Calculated properties

RPBE//rev-vdW-DF2 predicts that hexagonal TiP (P6$_{3}$/mmc) (remark: not checked against measurements) has a heat of formation (from solid Ti and black phosphorus) of -1.19 eV/atom.
r²SCAN+rVV10//rev-vdW-DF2 predicts that Nb3Br8 (R-3m) (remark: not checked against measurements; open d shells are described poorly without a U) has a heat of formation (from solid Nb and Br₂ gas) of -1.35 eV/atom.